Simulation summary

At the r2SCAN level, Sc3Ir4Zn (#123) shows a ρ of 12.76 g/cc, an energy relative to competing phases of 4 meV atom⁻¹, an E_coh of 6.15 eV atom⁻¹ and an electronic density of states at the Fermi level N(E_F) of 0.26 per eV per atom.